Computed values

[PBEsol on HSE06 geometries] hafnium zirconate (HfZrO₄) (Pc), Si–Al defect pair (Si_Hf–Al_Hf), polar orthorhombic phase, Hf and Zr in alternate (001) planes, charge 0, spin 1/2, about C1 symmetry, nucleus: Zr with 7 O at 2.02 to 2.37 Å, 2.15 Å from the atom with the most spin (remark: a lower, rearranged state exists; the isotropic part lacks core polarization): b(⁹¹Zr) (axial hf coupling, A∥ = a + 2b) = -0.69 MHz
[r²SCAN+rVV10] Y- and W-codoped o-Hf₀.₅Zr₀.₅O₂ (Pca2₁), Y at 12.5% and W at 6.25% of the cation sublattice, fully relaxed, single Hf₁₃Zr₁₃Y₄W₂O₆₄ SQS: average QTAIM atomic charge of Zr = 2.69 e
[hybrid DFT (HSE06)] β-Ga2O3 (C2/m), Mn on Ga's site, charge -1, spin 5/2, on the Ga site with 6 O at a mean 2.00 Å, about Cs symmetry, nucleus: O with 2 Ga at 1.80 Å and 1 Mn at 2.06 Å, 2.06 Å from the atom with the most spin: isotropic hyperfine interaction with the oxygen-17 nucleus = -10.6 MHz, uniaxial hyperfine constant b of the oxygen-17 nucleus (A∥ = a + 2b) = -0.86 MHz, quadrupolar coupling constant χ of oxygen-17 = 5.75 MHz, asymmetry parameter of the electric-field-gradient (EFG) tensor = 0.56, net unpaired spin inside the atomic Voronoi polyhedron = 0.056 electrons, l = 0 projected spin population in the atom's PAW sphere = 0.005 electrons
[LAK on r²SCAN geometries] indium gallium oxide (amorphous, 1 In per 1 Ga), O atom (bonded to 3 In and 1 Ga; 3.93 Å from the defect) at interstitial H (charge +1; as a hydroxyl; nearest metals In at 2.5 Å, Ga at 2.5 Å, Ga at 2.7 Å, Ga at 3.1 Å and Ga at 3.1 Å) (remark: such values missed their lab check; a learned potential made the glass; includes a lasting rearrangement of the glass): ¹⁷O QCC (C_Q) = -1.55 MHz
[HSE06 on r²SCAN geometries] indium zinc oxide (amorphous, 1 In per 3 Zn), O atom (bonded to 2 In and 2 Zn; 3.40 Å from the defect) at an O vacancy holding two H (charge 0; as two H on metals; the missing O was bonded to 3 In and 1 Zn; nearest metals In at 1.7 Å, Zn at 2.3 Å, In at 2.4 Å, In at 2.7 Å and In at 3.6 Å) (remark: such values missed their lab check; a learned potential made the glass): ¹⁷O QCC (C_Q) = 2.85 MHz
[r²SCAN on HSE06 geometries] quartz (silicon dioxide) (P3₂21), K–Al defect pair (Kᵢ–Al_Si), charge +1, spin 1/2, about C1 symmetry, nucleus: Si with 4 O at 1.59 to 1.67 Å, 1.67 Å from the atom with the most spin (remark: HSE06, which gave the structure, may spread the hole too far): net unpaired spin inside the atomic Voronoi polyhedron = -0.007 electrons
[hybrid DFT (HSE06)] SiO2 on the polar faces of GaN, Si atom (bonded to 3 O at 1.62 to 1.65 Å and 1 Si at 2.36 Å; 1.2 Å from the defect's centre; 5.0 Å into the amorphous SiO2 from the interface at the N face (000-1) of GaN) at an O vacancy (charge 0; 4.1 Å into the amorphous SiO2 from the interface at the N face (000-1) of GaN) in a stack (remark: one small model of the interface): IAO-derived net atomic charge q(Si) in the ground state = 1.37 e
[harmonic transition-state theory on rev-vdW-DF2] transfer of one H atom from adsorbed cyclo[C(CH₂CH₃)CH₂CH₂CH₂CH₂] to the surface, giving cyclo[C(CH₂CH₃)CH₂CH₂CH₂CH]*, on the aluminum-terminated (100) facet of NiAl (remark: this method missed its lab check on barriers): log10 of the forward rate coefficient in s⁻¹ at 200 °C = 4.3, log10 of the forward rate coefficient in s⁻¹ at 300 °C = 5.9, log10 of the forward rate coefficient in s⁻¹ at 400 °C = 7.1, log₁₀(k_−1/s⁻¹), reverse step, per site with θ = 1 for each reacting adsorbate, T = 300 °C = -0.3
[r²SCAN+rVV10] SnO₂ (amorphous), one Kr atom, site of lowest insertion energy in one supercell, nearest atom of the unperturbed glass 2.69 Å from its center, tightest contact Kr–O 2.83 Å (remark: not checked against measurements; a learned potential made the glass): solution energy (relative to the free gas, negative if bound) = 0.30 eV, zero-point energy (ZPE) contribution to the energy of solution = 0.02 eV
[HSE06 on r²SCAN geometries] indium zinc oxide (amorphous, 1 In per 1 Zn), Zn atom (bonded to 4 O and 1 H; to 4 O without the defect; 1.83 Å from the defect) at interstitial H (charge -1; as H on metal; nearest metals Zn at 1.7 Å, Zn at 1.8 Å, Zn at 2.8 Å, Zn at 3.1 Å and In at 3.5 Å) (remark: such values missed their lab check; a learned potential made the glass; usually not the lowest form at this charge): ⁶⁷Zn quadrupole coupling C_Q (eQV_zz/h) = -5.2 MHz
[r²SCAN+rVV10] GeSe (amorphous), reaction Ge-Ge + H2 → Ge-H + H-Ge of one molecule with one Ge-Ge bond, at one 2.52 Å bond picked as typical, with the attacked Ge bonded to 4 Ge, and the leaving Ge to 2 Se and 2 Ge at angles of 85°, 114° and 120° to the bond, at the transition state (remark: a learned potential made the glass; other bonds change too; the highest of 3 saddles): Bader charge on Ge at the site of attack = 0.25 e, Bader charge q(Ge) of the leaving atom = 0.55 e, Bader charge of the molecule's attacking hydrogen = 0.02 e, Bader charge on the transferred H atom = -0.13 e
[hybrid DFT (HSE06)] H_O in a-SnZnO (Sn:Zn = 1:2), site mean, E_F set to the CBM, μ values = ½E(O₂) and ½E(H₂) (remark: a learned potential made the glass; not checked against measurements): defect formation energy, q = +1 = 3.17 eV
[r²SCAN+rVV10] amorphous Si₂N₂O with surface concentrations [NH₂] = 1.7 nm⁻², [OH] = 3.4 nm⁻² and [NH] = 3.4 nm⁻², etch step (*NH)(*O)SiF2 + HCl(g) → (*NH)SiClF2 + *OH (HCl breaking the Si-O back bond; once the site has reacted with 1 HF), Si with initial-state bonds to F at 1.58 and 1.60 Å, to O at 1.62 Å and to N at 1.68 Å, 1.62 Å bond cleaving, in a 1.18 nm² cell (remark: one patch of a glass that a learned potential made; one site of one small amorphous model; the saddle covers only a later part of the step; the surface is metastable, as it has a lower form): ZPE correction to the transition-state energy relative to the separated reactants = 0.00 eV
[ωB97M-V/SMD//B3LYP-D4] aqueous cleavage of the Si-O bond of Si(OH)3-OGe(OH)3 (a cluster model of SiGe's oxide) by HF with H3PO4, extra explicit H2O: 3, etchant: 1 mol/L, preassociated, mechanism: associative (remark: this method missed its lab check): E_elec(RC) rel. to isolated reactants = -59.4 kJ mol⁻¹, ΔE_elec of TS1 (Si–F formation, H transfer) vs. separated reactants = -23.4 kJ mol⁻¹, ΔE_elec of the first intermediate (adduct) vs. separated reactants = -60.6 kJ mol⁻¹, electronic energy of TS2 (H transfer) relative to the separated reactants = -51.6 kJ mol⁻¹, ΔE_el(separated reactants → adduct IM2) = -66.5 kJ mol⁻¹, third-step (Si–O bond scission) transition-state electronic energy relative to the reactants at infinite separation = -55.9 kJ mol⁻¹
[HISS] ZB gallium(III) arsenide, F substituting for As, total magnetization (μB): 0 for q = +2, 1 for q = +1 (remark: one charge is never the lowest (negative U); other motions may carry the capture; such barriers missed their lab check, and real ones can be far lower): E_b (Marcus), electron capture, q = +2 = 0.03 eV
[LAK on r²SCAN geometries] gallium zinc oxide (amorphous, 1 Ga per 2 Zn), Zn atom (bonded to 4 O; 3.82 Å from the defect) at an O vacancy (charge 0; the missing O was bonded to 4 Zn; nearest metals Zn at 1.7 Å, Zn at 1.8 Å, Zn at 2.0 Å, Zn at 3.1 Å and Zn at 3.3 Å) (remark: such values missed their lab check; a learned potential made the glass; the sign means little, as η is near 1): ⁶⁷Zn quadrupole coupling C_Q (eQV_zz/h) = 15.8 MHz
[PBEsol on r²SCAN+rVV10 geometries] freestanding HfO₂ membrane with (001) faces and 6 cation layers, derived from the polar oIII polymorph (Pca2_1), polar axis c, 1×2 cell, with 2 × (OH⁻ added on the positive face and H⁺ added on the negative face), doped with 2 N for O and 1 O vacancy per 52 Å² cell, dopants in the outermost cation layer at the polarization's positive face (remark: the same calculation in r2SCAN+rVV10 missed its lab check; includes a lasting rearrangement of the host; the doped film is only metastable with the dopants in the middle; includes a rearrangement of a face with the dopants in the middle): energy of segregation from the center of the slab (negative if exothermic) = -0.684 eV per N
[optB88-vdW//rev-vdW-DF2] SiH₃SiH₂SiH₂ on the CH₃-modified TaSi₂(101̄2) slab (silicon termination, initial CH₃ surface density 7.9 per nm²), periodic surface cell of 1.53 square nanometres (remark: the same calculation in rev-vdW-DF2 missed its lab check on clean surfaces; the surface itself rearranges; the layer rearranges into a higher form than its reference, and a lower one may exist; an adsorbed state may be short-lived; the layer has a lower arrangement that the search missed): change in adsorption energy relative to the clean surface (positive = weaker binding) = 1.39 eV
[r²SCAN+rVV10] CaMgSi₂O₆ (amorphous), reaction Si-O + HF → Si-F + H-O of one molecule with one Si-O bond, at one 1.62 Å bond picked for a low transition state, with the attacked Si bonded to 4 O, and the leaving O to 1 Si and 2 Mg at angles of 110° and 120° to the bond, at the transition state (remark: a learned potential made the glass; other bonds change too; the highest of 2 saddles; the attacked bond doesn't fully break): Bader charge on Si at the site of attack = 3.23 e, Bader charge q(O) of the leaving atom = -1.62 e, net Bader charge on the reacting molecule's F = -0.82 e, Bader charge on the transferred H atom = 0.78 e
[r²SCAN ΔSCF on r²SCAN+rVV10 geometries] hydroxylated monoclinic ZrO₂(1̄11) surface (4.5 bridging OH/nm²), surface Zr atom (bonded to 6 O, and to N of the adsorbate; 1.4 Å below the adsorbate-free surface's top heavy atom; one of 2 alike) beside intact adsorbed Zr(NEtMe)4, adsorbed at an areal density of 0.75/nm² (remark: its lab check passed, but had no case like this; a bond of the surface opens; less sure for a transition metal in a compound): binding energy offset of the zirconium 3d5/2 photoemission peak from the substrate's own peak = -0.09 eV, initial-state contribution to the Zr 3d5/2 core-level shift relative to the substrate peak = -0.02 eV, screening component of the substrate-referenced zirconium 3d5/2 binding-energy shift = -0.07 eV
[PBEsol at r²SCAN's lattice] zinc-blende cadmium(II) telluride (F4̄3m), H–vacancy defect pair (Hᵢ–V_Te), q = +1, C2v: average H–Cd bond length (2 bonds of the defect H, 64-site supercell, single k-point) = 1.947 Å
[HSE06 on r²SCAN geometries] gallium zinc oxide (amorphous, 2 Ga per 1 Zn), O atom (bonded to 3 Ga; 2.83 Å from the defect) at an O vacancy with one H 2.3 Å away (charge -1; as H on metal; the missing O was bonded to 2 Ga and 1 Zn; the metals nearest to the vacant site are Zn at 1.2 Å, Ga at 1.7 Å, Ga at 2.5 Å, Ga at 3.0 Å and Ga at 3.1 Å) (remark: such values missed their lab check; a learned potential made the glass; metals trap two of the electrons): ¹⁷O QCC (C_Q) = 6.81 MHz
[r²SCAN+rVV10] zinc and tin co-doped zinc blende AlN, 12.5 at.% Zn and 12.5 at.% Sn on the cation sublattice, fully relaxed, single Al₃₆Zn₆Sn₆N₄₈ SQS: average QTAIM atomic charge of Al = 2.49 e, average QTAIM atomic charge of Sn = 2.00 e, average QTAIM atomic charge of Zn = 1.08 e, average QTAIM atomic charge of N = -2.25 e
[optB88-vdW on rev-vdW-DF2 geometries] clean Ir(111), ordered monolayer of the phosphonic acid C11H25O4P (R-PO(OH)2 → RPO3H* + ½ H2, R = 11-hydroxyundecyl) (remark: this kind of calculation missed its lab check): surface coverage that minimizes the energy per molecule (out of 3.93, 4.49 and 5.24) = 3.93 molecules/nm²